Calculated properties

Crystal & Space group & Case & Theory & Remark & Result \\
\hline
rock-salt magnesium oxide & - & Ga at the Mg position (Ga_Mg), defect charge of +1 & DFT (PBEsol) & - & onsite force constant Φii of the gallium atom along any direction 15.7 eV/Å² \\
W(110) (clean surface) & - & (cyclopentadienyl)tris(dimethylamido)hafnium adsorbed on a full inhibitor layer of acetic acid (bound by AcOH → C2H3O2* + ½ H2; 7.4 per nm²), less one molecule per cell,, 1.48 nm² of surface per supercell & transition-state theory on optB88-vdW//r²SCAN+rVV10 & not checked against measurements; with estimated vibrations & base-10 logarithm of the rate constant for desorption of the intact molecule in s⁻¹ at 150 °C 12.5 \\
Si(nPr)Cl3 adsorbed on amorphous HfO2 with 6.7 OH per nm² & - & coverage 0.84 per nm², reacted: split into SiC3H7Cl2 (on O) and Cl (on Hf), 1 Si-Cl bond opened & RPBE-D3//r²SCAN+rVV10 & not checked against measurements; one small patch, and a learned potential made the glass; other products may be lower & reactive adsorption energy relative to the gas-phase molecule (negative = exothermic) -1.69 eV \\
splitting of surface-bound SiH3SiH2SiH2 into surface-bound SiH2SiH2 and SiH3 on the Si-terminated (210) face of TiSi (b shortest, a longest) & - & - & harmonic transition-state theory on r²SCAN+rVV10//rev-vdW-DF2 & the same calculation in rev-vdW-DF2 missed its lab check on barriers; an adsorbate has partly split & log₁₀ of the forward rate constant kf (s⁻¹) at 200 °C 6.4; log₁₀ of the forward rate constant kf (s⁻¹) at 300 °C 7.5; log₁₀ of the forward rate constant kf (s⁻¹) at 400 °C 8.4 \\
B3-type GaN with Gd at 41.7% cation-site occupancy & - & σ = 0, single SQS configuration, Ga28Gd20N48 & HSE06 on r²SCAN+rVV10 geometries & not checked against measurements; 4f levels left out & valence band edge relative to the wurtzite VBM, with levels aligned at the anions 0.13 eV; CBM offset from the wurtzite phase with alignment at the anions -0.04 eV \\
MoOCl4* → MoCl4* + O* on Mo(110) already carrying 5.3 × 10¹⁴ NH/cm² & - & slab area 1.12 × 10⁻¹⁴ cm² per cell & optB88-vdW//rev-vdW-DF2 & the same calculation in rev-vdW-DF2 missed its lab check on clean surfaces' barriers; the layer rearranges into a higher form than its reference, and a lower one may exist; a pose with a barely broken bond is lower; an adsorbed state may be short-lived; it may split as it lands & energy barrier for the surface reaction from the adsorbed initial state 0.14 eV \\
pristine GaAs(110) & - & surface Ga atom (bonded to 3 As, and to Cl of the adsorbate; 0.3 Å below the adsorbate-free surface's top heavy atom) beside the adsorbed product of the step HfCl4 → HfCl3* + Cl*, adsorption density 0.74 nm⁻² & r²SCAN on r²SCAN+rVV10 geometries & the product may have lower forms & ground-state q_Bader(Ga) 0.94 e; net Bader charge of the core-ionized gallium atom, core-hole charge included 0.93 e \\
(0001) face of beta-Si3N4 carrying 6.0 NH2 sites and 6.0 NH sites per nm² & - & band of the symmetric Si-H stretch of SiH2 bonded to I and N (one mode per cell) at the reacting site after the step N-H* + SiH2I2 → N-SiH2I* + HI, computational cell 1.5 nm² in area & rev-vdW-DF2 & the product may have lower forms & mean bond distance of the stretching bonds 1.491 Å \\
aqueous cleavage of the Si-O bond of SiH-O at a corner of the cage Si4O6, whose other corners bear H (a cluster model of hydrogen silsesquioxane) by acid hydrolysis with H3O⁺ & - & 3 extra explicit H2O, [etchant] = 1 M, associative pathway & ωB97M-V/C-PCM//B3LYP-D4 & this method missed its lab check; the change with temperature is unreliable; probably too high, as the hydronium must stay beside the bond & log10 of the Eyring rate constant per bond (s⁻¹) at 80 °C and 1 M etchant 0.5; log10 of the Eyring rate constant per bond (s⁻¹) at 160 °C and 1 M etchant 1.0 \\
*CH3CH + *O → *CH2CH + *OH on Ru(0001) & - & - & rev-vdW-DF2 & - & breaking C-H bond distance at the TS 1.43 Å; transition-state H–O distance for the bond being formed 1.33 Å; magnitude of the imaginary frequency at the transition state in the rigid-slab approximation 1541 1/cm; transition-state net Bader charge of the adsorbate -1.10 e; ZPE difference between transition state and initial state -0.15 eV \\
bcc Mo(110) / C11b MoSi2(110) junction & - & bottom-to-top order, 10:4 surface-cell match, maximum strain 0.7%, 4° twist between close-packed rows of successive crystals & PBEsol + Landauer transport & the same calculation in r2SCAN missed its lab check on sharp joins of pure metals; an idealized interface; sensitive to the cell, as the crystal has few channels & Sharvin-corrected specific resistance 8.84 fΩ m²; mean probability of electron backscattering into the lower Mo for incidence from that side 93.8 %; mean electron reflection probability, upper MoSi2 side 38.1 %; areal Landauer conductance 0.07460 ×10¹⁵ S/m² \\
a-InGaZnO4 cooled at a rate of 3 × 10¹² K/s & - & O atom (bonded to 1 In and 3 Ga; 2.76 Å from the defect) at an O vacancy holding one H (charge +1; as H on metal; the missing O was bonded to 3 In and 1 Zn; nearest metals In at 2.1 Å, In at 2.1 Å, In at 2.5 Å, Zn at 2.7 Å and Ga at 3.1 Å) & LAK on r²SCAN geometries & such values missed their lab check; a learned potential made the glass & C_Q(¹⁷O) 2.54 MHz \\
amorphous Al2O3 surface with an OH density of 7.2 nm⁻² & - & reaction MoCl5 → MoCl5* (between the inhibitors) at a full inhibitor layer of bis(dimethylamino)dimethylsilane (bound by SiMe2(NMe2)2 + H* → SiC4H12N* + C2H7N; 1.8 per nm²), lateral cell area 1.11 nm², under 10 Pa of gas & transition-state theory on optB88-vdW//r²SCAN+rVV10 & not checked against measurements; from a constrained structure, not a true saddle; one patch of a glass that a learned potential made; the slab has a lower form; the top may be a constrained point on the way into the layer; with estimated vibrations & log10 of the first-order rate constant for reaction of the adsorbed species, in s⁻¹, at 400 °C 10.2 \\
aqueous conversion of [TiO(C2H4NO2)(OH)2(H2O)]⁻ (octahedral, singlet, ligand bound by 1 amine N and 1 carboxyl O) to [Ti(C2H4NO2)(OH)4]⁻ (octahedral, singlet, ligand bound by 1 amine N and 1 carboxyl O) & - & balanced by liquid water; ligand, in any protonation state: glycinate & ωB97M-V/SMD//B3LYP-D4 with 12 explicit outer waters and a learned potential's vibrations & not checked against measurements; unsure by about 10 kJ/mol & standard Gibbs free energy change at 25 °C 11.0 kJ mol⁻¹ \\
amorphous indium gallium zinc oxide with an atomic ratio of In:Ga:Zn = 3:1:2 & - & Zn atom (bonded to 4 O; 3.22 Å from the defect) at an O vacancy holding two H (charge +2; as one H on metal and a hydroxyl; the missing O was bonded to 2 In and 1 Ga; nearest metals Ga at 1.8 Å, In at 2.2 Å, In at 2.4 Å, Ga at 3.4 Å and Zn at 3.5 Å) & HSE06 on r²SCAN geometries & such values missed their lab check; a learned potential made the glass & ⁶⁷Zn quadrupolar coupling constant C_Q 23.7 MHz \\
Ni–As pair (neutral atoms, isolated) & - & lowest-lying electronic state obtained & scalar-relativistic r²SCAN & - & highest occupied orbital eigenvalue εH at 2 Å -5.33 eV \\
gaseous TaCl4(OCH2CF3) & - & - & PBE0-D3(BJ) & - & μ 2.43 D; orbital energy of the HOMO -8.94 eV; calculated ΔE_HOMO-LUMO 6.01 eV; zero-point vibrational energy (ZPVE) 139.4 kJ mol⁻¹; standard entropy S° at 298 K 513 J/(mol K); strongest IR band position (harmonic) 1217 1/cm \\
alpha-arsenic triselenide & - & Mo at an interstitial site (Mo_i) & r²SCAN+rVV10 & the spin is unsure; a lower state may be missing & no. of unpaired e⁻ (charge +3) 3; no. of unpaired e⁻ (charge +2) 2; no. of unpaired e⁻ (charge +1) 1; no. of unpaired e⁻ (charge -1) 1; no. of unpaired e⁻ (charge -2) 2; local magnetic moment on the Mo atom in charge state +3, within its PAW sphere 2.36 μB \\
anatase TiO2 & I41/amd & Ru on Ti's site & r²SCAN with HSE06 band edges & - & 0–0 transition energy for hole capture starting from charge state 0 2.44 eV; Franck–Condon shift for hole capture at charge 0 0.62 eV; mean phonon energy ħω for hole capture at q = 0 90 meV; lower bound to the Huang-Rhys S factor for hole capture at a centre in charge state 0 6.9; classical barrier ΔEb for non-radiative hole capture in the 0 charge state 1.33 eV; 300 K emission peak width (FWHM) for capture of a VBM hole by the 0 charge state 0.58 eV \\
gaseous Rh(allyl)3 & - & name: tris(allyl)rhodium & ωB97M-V without VV10//ωB97X-D3(BJ) & - & dipole moment μ 0.41 D \\
GeAsSe & Pnna & interstitial Cl, with the pure elements as reservoirs & HSE06 hybrid DFT & a lower state may be missing; not checked against measurements & formation energy (EF = Eg/2) 0.61 eV; lowest-formation-energy charge state at midgap 1 e; defect formation energy at the valence band maximum (q = +1) -0.54 eV; defect formation energy at the valence band maximum (q = -1) 2.31 eV \\
AlN(0001) surface terminated by NH2 on three quarters of the top Al and by NH3 on the remaining quarter & - & HfCl4 adsorbed, 1.00 nm² of surface per supercell & r²SCAN+rVV10 & the polar slab has an unscreened field & dipole moment change per cell upon adsorption (positive end outward = positive) -1.56 e Å; ΔE_ZPE of adsorption 0.11 eV; entropy change on adsorption (harmonic approximation, 250 °C, 1 bar) -210 J/(mol K) \\
HCl on the fluorinated (0001) surface of wurtzite ZnO, bridging F density 5.6 nm⁻² & - & coverage 0.92 per nm², reacted: split into Cl (on Zn) and H (on O), 1 Cl-H bond opened & HSE06-D3//r²SCAN+rVV10 & not checked against measurements; the slab has an unscreened polarization field & reactive adsorption energy relative to the gas-phase molecule (negative = exothermic) -1.51 eV \\
gas-phase dissociation Si(vinyl)Cl3⁺ → Si(vinyl)Cl2 + Cl⁺ & - & - & ωB97M-V//ωB97X-D3(BJ) & not checked against measurements & fragmentation energy at 0 K 7.71 eV \\